Calculated properties

Hf3MnAl3Ge2 (space group P-62m) was studied in r²SCAN (remark: metallic, and in good metals electrons carry most of the heat), where its K/G equals 1.51, its longitudinal wave velocity equals 5.22 km s⁻¹, its shear sound velocity equals 3.09 km s⁻¹, its mean sound speed equals 3.42 km s⁻¹, its Debye temperature (Θ_D) equals 399 K and its theoretical minimum κ_L equals 0.97 W m⁻¹ K⁻¹.
Within r²SCAN, FeAsP (space group Pmn21, no. 31) is found to have a K/G of 1.15, a longitudinal wave velocity of 7.45 km s⁻¹, a shear sound velocity of 4.73 km s⁻¹, a mean sound speed of 5.20 km s⁻¹, a Debye temperature (Θ_D) of 646 K and a theoretical minimum κ_L of 1.6 W m⁻¹ K⁻¹.
SrSi7N10 (space group Pc, no. 7) was studied in r²SCAN, where its K/G equals 1.59, its longitudinal wave velocity equals 9.56 km s⁻¹, its shear sound velocity equals 5.59 km s⁻¹, its mean sound speed equals 6.20 km s⁻¹, its Debye temperature (Θ_D) equals 811 K and its theoretical minimum κ_L equals 2.2 W m⁻¹ K⁻¹.
Within r²SCAN, Mg2Rh3Sn (space group P-3m1, no. 164) (remark: metallic, and in good metals electrons carry most of the heat) is found to have a K/G of 1.80, a longitudinal wave velocity of 5.56 km s⁻¹, a shear sound velocity of 3.14 km s⁻¹, a mean sound speed of 3.49 km s⁻¹, a Debye temperature (Θ_D) of 420 K and a theoretical minimum κ_L of 1.1 W m⁻¹ K⁻¹.
ScZr5Al2 (space group Pbam, no. 55) was studied in r²SCAN (remark: metallic, and in good metals electrons carry most of the heat), where its K/G equals 1.80, its longitudinal wave velocity equals 5.48 km s⁻¹, its shear sound velocity equals 3.10 km s⁻¹, its mean sound speed equals 3.44 km s⁻¹, its Debye temperature (Θ_D) equals 372 K and its theoretical minimum κ_L equals 0.85 W m⁻¹ K⁻¹.
Within r2SCAN+rVV10, Cu2Ga2Te3S (space group C2, no. 5) is found to have a K/G of 2.10, a longitudinal wave velocity of 4.25 km s⁻¹, a shear sound velocity of 2.29 km s⁻¹, a mean sound speed of 2.56 km s⁻¹, a Debye temperature (Θ_D) of 262 K and a theoretical minimum κ_L of 0.58 W m⁻¹ K⁻¹.
Within r²SCAN, LaY2Cu2Ga2 (space group R-3m, no. 166) (remark: metallic, and in good metals electrons carry most of the heat) is found to have a K/G of 1.76, a longitudinal wave velocity of 4.24 km s⁻¹, a shear sound velocity of 2.41 km s⁻¹, a mean sound speed of 2.68 km s⁻¹, a Debye temperature (Θ_D) of 281 K and a theoretical minimum κ_L of 0.63 W m⁻¹ K⁻¹.
Ba3GeO5 (space group P-43m, no. 215) was studied in r²SCAN, where its K/G equals 3.07, its longitudinal wave velocity equals 4.51 km s⁻¹, its shear sound velocity equals 2.15 km s⁻¹, its mean sound speed equals 2.42 km s⁻¹, its Debye temperature (Θ_D) equals 269 K and its theoretical minimum κ_L equals 0.68 W m⁻¹ K⁻¹.
Ni3InSnS2 (space group R-3m) was studied in r²SCAN (remark: metallic, and in good metals electrons carry most of the heat), where its K/G equals 2.03, its longitudinal wave velocity equals 4.53 km s⁻¹, its shear sound velocity equals 2.47 km s⁻¹, its mean sound speed equals 2.75 km s⁻¹, its Debye temperature (Θ_D) equals 325 K and its theoretical minimum κ_L equals 0.83 W m⁻¹ K⁻¹.
Within r²SCAN, Pd2CuGa6 (space group P-3m1) (remark: metallic, and in good metals electrons carry most of the heat) is found to have a K/G of 3.96, a longitudinal wave velocity of 4.28 km s⁻¹, a shear sound velocity of 1.86 km s⁻¹, a mean sound speed of 2.10 km s⁻¹, a Debye temperature (Θ_D) of 244 K and a theoretical minimum κ_L of 0.68 W m⁻¹ K⁻¹.
Within r²SCAN, Ag3Zn4Al4 (space group P-1, no. 2) (remark: metallic, and in good metals electrons carry most of the heat) is found to have a K/G of 4.19, a longitudinal wave velocity of 4.23 km s⁻¹, a shear sound velocity of 1.80 km s⁻¹, a mean sound speed of 2.03 km s⁻¹, a Debye temperature (Θ_D) of 242 K and a theoretical minimum κ_L of 0.69 W m⁻¹ K⁻¹.
Within r2SCAN+U, AlCrW2O8 (space group P2/c, no. 13) is found to have a K/G of 2.15, a longitudinal wave velocity of 6.95 km s⁻¹, a shear sound velocity of 3.72 km s⁻¹, a mean sound speed of 4.16 km s⁻¹, a Debye temperature (Θ_D) of 570 K and a theoretical minimum κ_L of 1.7 W m⁻¹ K⁻¹.
Within r2SCAN+rVV10, Sn5SbTe4 (space group I4/m, no. 87) (remark: metallic, and in good metals electrons carry most of the heat) is found to have a K/G of 1.94, a longitudinal wave velocity of 3.51 km s⁻¹, a shear sound velocity of 1.94 km s⁻¹, a mean sound speed of 2.16 km s⁻¹, a Debye temperature (Θ_D) of 205 K and a theoretical minimum κ_L of 0.42 W m⁻¹ K⁻¹.
Within r²SCAN, Al8Ta6O27F (space group P1, no. 1) is found to have a K/G of 1.98, a longitudinal wave velocity of 7.25 km s⁻¹, a shear sound velocity of 3.98 km s⁻¹, a mean sound speed of 4.44 km s⁻¹, a Debye temperature (Θ_D) of 610 K and a theoretical minimum κ_L of 1.8 W m⁻¹ K⁻¹.
Within r²SCAN, BiPtS (space group P213, no. 198) (remark: metallic, and in good metals electrons carry most of the heat) is found to have a K/G of 2.90, a longitudinal wave velocity of 3.68 km s⁻¹, a shear sound velocity of 1.79 km s⁻¹, a mean sound speed of 2.01 km s⁻¹, a Debye temperature (Θ_D) of 215 K and a theoretical minimum κ_L of 0.52 W m⁻¹ K⁻¹.
Ni3IrZn4 (space group Pmmm, no. 47) was studied in r²SCAN (remark: metallic, and in good metals electrons carry most of the heat), where its K/G equals 2.48, its longitudinal wave velocity equals 5.13 km s⁻¹, its shear sound velocity equals 2.63 km s⁻¹, its mean sound speed equals 2.95 km s⁻¹, its Debye temperature (Θ_D) equals 382 K and its theoretical minimum κ_L equals 1.1 W m⁻¹ K⁻¹.
Within r²SCAN, SmOsSi3 (space group I4mm, no. 107) (remark: metallic, and in good metals electrons carry most of the heat) is found to have a K/G of 1.98, a longitudinal wave velocity of 5.25 km s⁻¹, a shear sound velocity of 2.88 km s⁻¹, a mean sound speed of 3.21 km s⁻¹, a Debye temperature (Θ_D) of 368 K and a theoretical minimum κ_L of 0.91 W m⁻¹ K⁻¹.
Within r²SCAN, LuSb2O4Cl (space group P4/mmm, no. 123) is found to have a K/G of 1.78, a longitudinal wave velocity of 4.66 km s⁻¹, a shear sound velocity of 2.64 km s⁻¹, a mean sound speed of 2.94 km s⁻¹, a Debye temperature (Θ_D) of 352 K and a theoretical minimum κ_L of 0.90 W m⁻¹ K⁻¹.
Cs4Zn3F10 (space group Cmce) was studied in r²SCAN, where its K/G equals 2.39, its longitudinal wave velocity equals 3.50 km s⁻¹, its shear sound velocity equals 1.81 km s⁻¹, its mean sound speed equals 2.03 km s⁻¹, its Debye temperature (Θ_D) equals 229 K and its theoretical minimum κ_L equals 0.57 W m⁻¹ K⁻¹.
Cu2NiSnS4 (space group C2, no. 5) was studied in r²SCAN, where its K/G equals 2.64, its longitudinal wave velocity equals 4.93 km s⁻¹, its shear sound velocity equals 2.47 km s⁻¹, its mean sound speed equals 2.77 km s⁻¹, its Debye temperature (Θ_D) equals 309 K and its theoretical minimum κ_L equals 0.77 W m⁻¹ K⁻¹.
LaCoNiSi2 (space group I-4m2, no. 119) was studied in r²SCAN (remark: metallic, and in good metals electrons carry most of the heat), where its K/G equals 1.49, its longitudinal wave velocity equals 6.00 km s⁻¹, its shear sound velocity equals 3.57 km s⁻¹, its mean sound speed equals 3.95 km s⁻¹, its Debye temperature (Θ_D) equals 464 K and its theoretical minimum κ_L equals 1.1 W m⁻¹ K⁻¹.
Within r2SCAN+rVV10, La6Bi2AsTe3 (space group C2/m) (remark: metallic, and in good metals electrons carry most of the heat) is found to have a K/G of 1.84, a longitudinal wave velocity of 3.81 km s⁻¹, a shear sound velocity of 2.14 km s⁻¹, a mean sound speed of 2.38 km s⁻¹, a Debye temperature (Θ_D) of 219 K and a theoretical minimum κ_L of 0.43 W m⁻¹ K⁻¹.
alpha-NaVO3 (space group C2/c) was studied in r²SCAN, where its K/G equals 1.78, its longitudinal wave velocity equals 4.68 km s⁻¹, its shear sound velocity equals 2.65 km s⁻¹, its mean sound speed equals 2.95 km s⁻¹, its Debye temperature (Θ_D) equals 366 K and its theoretical minimum κ_L equals 0.96 W m⁻¹ K⁻¹.
Within r²SCAN, CsCO2N5 (space group C2/c, no. 15) is found to have a K/G of 2.39, a longitudinal wave velocity of 2.86 km s⁻¹, a shear sound velocity of 1.48 km s⁻¹, a mean sound speed of 1.66 km s⁻¹, a Debye temperature (Θ_D) of 197 K and a theoretical minimum κ_L of 0.52 W m⁻¹ K⁻¹.
melilite-type Ba2CoSi2O7 was studied in r2SCAN+U, where its K/G equals 2.30, its longitudinal wave velocity equals 5.68 km s⁻¹, its shear sound velocity equals 2.98 km s⁻¹, its mean sound speed equals 3.33 km s⁻¹, its Debye temperature (Θ_D) equals 400 K and its theoretical minimum κ_L equals 1.1 W m⁻¹ K⁻¹.
Within r²SCAN, Sc2ZrZn5 (space group I4/mmm, no. 139) (remark: metallic, and in good metals electrons carry most of the heat) is found to have a K/G of 2.40, a longitudinal wave velocity of 4.84 km s⁻¹, a shear sound velocity of 2.51 km s⁻¹, a mean sound speed of 2.81 km s⁻¹, a Debye temperature (Θ_D) of 324 K and a theoretical minimum κ_L of 0.83 W m⁻¹ K⁻¹.
Within r²SCAN, Ti3SbN (space group Cmcm, no. 63) (remark: metallic, and in good metals electrons carry most of the heat) is found to have a K/G of 2.44, a longitudinal wave velocity of 6.13 km s⁻¹, a shear sound velocity of 3.16 km s⁻¹, a mean sound speed of 3.54 km s⁻¹, a Debye temperature (Θ_D) of 429 K and a theoretical minimum κ_L of 1.1 W m⁻¹ K⁻¹.
Mn2FeMoO6 (space group P1, no. 1) was studied in r2SCAN+U, where its K/G equals 2.61, its longitudinal wave velocity equals 6.75 km s⁻¹, its shear sound velocity equals 3.40 km s⁻¹, its mean sound speed equals 3.81 km s⁻¹, its Debye temperature (Θ_D) equals 509 K and its theoretical minimum κ_L equals 1.5 W m⁻¹ K⁻¹.
Ba5O4 (space group I4/m, no. 87) was studied in r2SCAN+rVV10 (remark: metallic, and in good metals electrons carry most of the heat), where its K/G equals 1.75, its longitudinal wave velocity equals 3.98 km s⁻¹, its shear sound velocity equals 2.27 km s⁻¹, its mean sound speed equals 2.52 km s⁻¹, its Debye temperature (Θ_D) equals 260 K and its theoretical minimum κ_L equals 0.57 W m⁻¹ K⁻¹.
Within r²SCAN, Mn2Bi3 (space group R-3c, no. 167) (remark: metallic, and in good metals electrons carry most of the heat) is found to have a K/G of 3.23, a longitudinal wave velocity of 2.74 km s⁻¹, a shear sound velocity of 1.28 km s⁻¹, a mean sound speed of 1.44 km s⁻¹, a Debye temperature (Θ_D) of 144 K and a theoretical minimum κ_L of 0.33 W m⁻¹ K⁻¹.
KGdP4O12 (space group C2/c, no. 15) was studied in r²SCAN, where its K/G equals 1.18, its longitudinal wave velocity equals 4.61 km s⁻¹, its shear sound velocity equals 2.90 km s⁻¹, its mean sound speed equals 3.20 km s⁻¹, its Debye temperature (Θ_D) equals 402 K and its theoretical minimum κ_L equals 1.0 W m⁻¹ K⁻¹.
Within r2SCAN+rVV10, Se2S (space group P1, no. 1) is found to have a K/G of 2.41, a longitudinal wave velocity of 2.22 km s⁻¹, a shear sound velocity of 1.15 km s⁻¹, a mean sound speed of 1.29 km s⁻¹, a Debye temperature (Θ_D) of 124 K and a theoretical minimum κ_L of 0.26 W m⁻¹ K⁻¹.